Simulation summary

| Compound | Space group | Method | Formation enthalpy [eV atom⁻¹] |
|---|---|---|---|
| FrScO$_2$ | I$\bar{4}$2d, No. 122 | r²SCAN | -2.88 |